Calculated properties

3R-MoS2 by B3LYP => theoretical smallest direct gap 2.659 eV
CsSnTe2S (P1) by PET-OMat-S (machine-learned potential) => shear modulus (Hill average) 4.16 GPa, Young's modulus (Hill average) 10.99 GPa, highest zone-centre vibration of the computed cell 306.1 cm⁻¹, Poisson's ratio (Hill average) 0.320, longitudinal speed of sound in a polycrystal 1.902 km/s, transverse speed of sound in a polycrystal 0.978 km/s
Cd3In2GaP3Se3 (#8) by AM05 => volume 25.9 Å³/atom
MoSeTe (#160), (0001) plane strained biaxially by +3% by HSE12 => theoretical band gap 0.91 eV
PbCd2S2Se (#36) by PET-MAD-S 1.6 (machine-learned potential) => bulk modulus 44 GPa
CaClI (#12), under an applied pressure of 1 GPa by r2SCAN+D3(BJ) => volume 32.5 Å³/atom
Sr6S5Te (#12), at the lattice parameters of Ba6S5Te by HSE => theoretical smallest direct gap 3.355 eV
Au2SiSe3 (#36), at the lattice parameters of Au2SiS3 by rVV10 (remark: without LO-TO splitting) => highest zone-center phonon 425 cm-1
Y3IrCu2Al3 (#189) by SCAN => density of states within about 0.2 eV of the Fermi level 0.794 states/eV per atom
TiCrSe2 (#162) by GGA-PBEsol (remark: doubtful: the cell and its end members may not have kept one structure) => energy of mixing from TiSe and CrSe in the P63/mmc structure 32.97 meV/atom
Sr2Ca4TeSe5 (#5) by DD-r2SCANH => theoretical band gap 3.48 eV
thortveitite-type In2Ge2O7 (C2/m), +1.5% biaxial strain in the (001) plane, other dimensions held by r2SCAN0 => theoretical smallest direct gap 4.734 eV [expt.: unstrained In2Ge2O7 (C2/m): band gap 4.43 eV]